{"compound": "rhombohedral Ca2I6Si", "space_group": "#148", "method": "r²SCAN+rVV10", "calculated density [g/cm^3]": 4.20, "energy above the lowest-energy combination of other phases [meV/atom]": 111, "cohesive energy of the solid [eV per atom]": 3.23}
{"compound": "orthorhombic Pd2Sn", "space_group": "#62", "method": "r2SCAN meta-GGA", "net spin moment [μB per atom]": 0.00}